formula	system	functional	remark	2D stress along the metal-oxygen chain axis (positive if tensile) [N/m]	2D stress along the halogen-bridged axis (positive if tensile) [N/m]
NbOI2 monolayer (NbOI2 structure type)	+4% along the halogen-bridged axis, metal-oxygen chain axis held at its value, relaxed from the polar configuration	r2SCAN+rVV10	not checked against measurements	0.21	2.55